DFT results

Formula; System; Functional; Remark; Result
a-InGaZnO (In:Ga:Zn = 2:3:1); "Ga atom (bonded to 5 O; 2.64 Å from the defect) at interstitial H (charge -1; as a hydroxyl; nearest metals Zn at 2.4 Å, Ga at 2.6 Å, In at 2.7 Å, In at 2.8 Å and Ga at 3.0 Å)"; DFT (r2SCAN); "such values missed their lab check; a learned potential made the glass; it may ionize in a larger cell; metals trap two of the electrons, and in HSE06 such forms are almost never as stable as charge +1; the sign means little, as η is near 1"; "⁷¹Ga quadrupole coupling C_Q (eQV_zz/h) 10.7 MHz; η (EFG) 0.98"
amorphous Ga-Zn oxide (Ga:Zn = 2:1); "Ga atom (bonded to 4 O; to 5 O without the defect; 3.10 Å from the defect) at interstitial H (charge +1; as a hydroxyl; nearest metals Ga at 2.4 Å, Zn at 2.5 Å, Zn at 2.6 Å, Ga at 2.7 Å and Ga at 3.0 Å)"; LAK on r2SCAN geometries; "such values missed their lab check; a learned potential made the glass; includes a lasting rearrangement of the glass"; ⁷¹Ga quadrupole coupling C_Q (eQV_zz/h) -11.8 MHz
amorphous Ga2O3; "Ga atom (bonded to 5 O; 3.34 Å from the defect) at an O vacancy holding two H (charge +2; as one H on metal and a hydroxyl; the missing O was bonded to 3 Ga; nearest metals Ga at 1.9 Å, Ga at 2.3 Å, Ga at 2.5 Å, Ga at 2.7 Å and Ga at 2.9 Å)"; DFT (r2SCAN); "such values missed their lab check; a learned potential made the glass"; "⁷¹Ga quadrupole coupling C_Q (eQV_zz/h) 9.6 MHz; η (EFG) 0.78"
a-Ga-Zn-O (cation ratio Ga:Zn = 5:1); "Ga atom (bonded to 5 O; 2.42 Å from the defect) at interstitial H (charge -1; as a hydroxyl; nearest metals Ga at 2.4 Å, Ga at 2.6 Å, Ga at 2.7 Å, Zn at 3.0 Å and Ga at 3.2 Å)"; HSE06 on r2SCAN geometries; "such values missed their lab check; a learned potential made the glass; metals trap two of the electrons"; ⁷¹Ga quadrupole coupling C_Q (eQV_zz/h) -21.9 MHz
a-InGaZnO (In:Ga:Zn = 2:1:2); "Ga atom (bonded to 4 O; 3.86 Å from the defect) at interstitial H (charge +1; as a hydroxyl; nearest metals Zn at 2.5 Å, Zn at 2.5 Å, Ga at 2.5 Å, In at 2.7 Å and In at 3.2 Å)"; DFT (r2SCAN); "such values missed their lab check; a learned potential made the glass"; "⁷¹Ga quadrupole coupling C_Q (eQV_zz/h) 9.4 MHz; η (EFG) 0.58"
a-In-Ga-O (cation ratio In:Ga = 1:1); Ga atom (bonded to 5 O at 1.90 to 2.09 Å), defect-free, quenched sample 6; HSE06 on r2SCAN geometries; "such values missed their lab check; a learned potential made the glass"; ⁷¹Ga quadrupole coupling C_Q (eQV_zz/h) 15.8 MHz
a-In-Ga-O (cation ratio In:Ga = 1:5); "Ga atom (bonded to 4 O; 3.03 Å from the defect) at interstitial H (charge -1; as a hydroxyl; nearest metals Ga at 2.5 Å, Ga at 2.6 Å, Ga at 2.8 Å, Ga at 3.0 Å and Ga at 3.2 Å)"; LAK on r2SCAN geometries; "such values missed their lab check; a learned potential made the glass; metals trap two of the electrons, and in HSE06 such forms are almost never as stable as charge +1; includes a lasting rearrangement of the glass"; ⁷¹Ga quadrupole coupling C_Q (eQV_zz/h) -7.9 MHz
a-InGaZnO (In:Ga:Zn = 1:1:4); "Ga atom (bonded to 4 O; 3.56 Å from the defect) at an O vacancy holding one H (charge +1; as H on metal; the missing O was bonded to 1 In and 3 Zn; nearest metals Zn at 1.8 Å, Zn at 1.8 Å, Zn at 2.0 Å, In at 2.4 Å and Ga at 3.6 Å)"; LAK on r2SCAN geometries; "such values missed their lab check; a learned potential made the glass; the sign means little, as η is near 1"; ⁷¹Ga quadrupole coupling C_Q (eQV_zz/h) 10.0 MHz
a-InGaZnO (In:Ga:Zn = 1:3:2); Ga atom (bonded to 5 O at 1.85 to 1.98 Å), defect-free, quenched sample 8; DFT (r2SCAN); "such values missed their lab check; a learned potential made the glass"; "⁷¹Ga quadrupole coupling C_Q (eQV_zz/h) 6.5 MHz; η (EFG) 0.47"
amorphous In-Ga oxide (In:Ga = 2:1); "Ga atom (bonded to 5 O; 3.86 Å from the defect) at an O vacancy holding one H (charge +1; as H on metal; the missing O was bonded to 4 In; nearest metals In at 2.2 Å, In at 2.2 Å, In at 2.4 Å, In at 2.6 Å and In at 3.6 Å)"; LAK on r2SCAN geometries; "such values missed their lab check; a learned potential made the glass"; ⁷¹Ga quadrupole coupling C_Q (eQV_zz/h) -23.1 MHz
a-InGaZnO (In:Ga:Zn = 1:4:1); "Ga atom (bonded to 4 O; 2.34 Å from the defect) at interstitial H (charge +1; as a hydroxyl; nearest metals Ga at 2.3 Å, In at 2.8 Å, Ga at 3.0 Å, Zn at 3.1 Å and Ga at 3.2 Å)"; DFT (r2SCAN); "such values missed their lab check; a learned potential made the glass; includes a lasting rearrangement of the glass"; "⁷¹Ga quadrupole coupling C_Q (eQV_zz/h) 18.0 MHz; η (EFG) 0.47"
a-InGaZnO (In:Ga:Zn = 3:1:2); "Ga atom (bonded to 4 O; 3.07 Å from the defect) at an O vacancy with one H 2.0 Å away (charge -1; as H on metal; the missing O was bonded to 3 In; the metals nearest to the vacant site are In at 1.7 Å, In at 1.7 Å, In at 2.2 Å, Ga at 3.6 Å and Ga at 3.6 Å)"; DFT (r2SCAN); "such values missed their lab check; a learned potential made the glass; metals trap two of the electrons, and in HSE06 such forms are almost never as stable as charge +1"; "⁷¹Ga quadrupole coupling C_Q (eQV_zz/h) -12.1 MHz; η (EFG) 0.37"
a-InGaZnO (In:Ga:Zn = 1:2:1); "Ga atom (bonded to 4 O; 3.48 Å from the defect) at an O vacancy (charge 0; the missing O was bonded to 1 In and 2 Ga; nearest metals Ga at 1.4 Å, Ga at 1.5 Å, In at 3.3 Å, In at 3.4 Å and Ga at 3.5 Å)"; HSE06 on r2SCAN geometries; "such values missed their lab check; a learned potential made the glass; includes a lasting rearrangement of the glass"; ⁷¹Ga quadrupole coupling C_Q (eQV_zz/h) -15.1 MHz
amorphous In-Ga-Zn oxide (In:Ga:Zn = 3:2:1); Ga atom (bonded to 4 O at 1.84 to 1.91 Å), defect-free, quenched sample 5; HSE06 on r2SCAN geometries; "such values missed their lab check; a learned potential made the glass"; ⁷¹Ga quadrupole coupling C_Q (eQV_zz/h) 15.9 MHz
a-InGaZnO (In:Ga:Zn = 3:1:1); Ga atom (bonded to 5 O at 1.87 to 2.00 Å), defect-free, quenched sample 6; DFT (r2SCAN); "such values missed their lab check; a learned potential made the glass"; "⁷¹Ga quadrupole coupling C_Q (eQV_zz/h) 6.6 MHz; η (EFG) 0.47"
a-InGaZnO (In:Ga:Zn = 1:3:6); "Ga atom (bonded to 5 O; to 4 O without the defect; 3.30 Å from the defect) at interstitial H (charge +1; as a hydroxyl; nearest metals Zn at 2.3 Å, Zn at 2.4 Å, Zn at 2.5 Å, Zn at 2.6 Å and In at 2.8 Å)"; DFT (r2SCAN); "such values missed their lab check; a learned potential made the glass; includes a lasting rearrangement of the glass"; "⁷¹Ga quadrupole coupling C_Q (eQV_zz/h) -14.9 MHz; η (EFG) 0.57"